Calculated properties

According to PBEsol, SmNi2Si3 [P6/mmm, no. 191] has a density of 6.875 g/cm³, a mean distance to the nearest neighbour of 2.483 Å, a lattice constant a of 5.111 Å, a lattice constant c of 3.759 Å and a mean distance from the Sm site to its 18 nearest neighbours of 3.098 Å.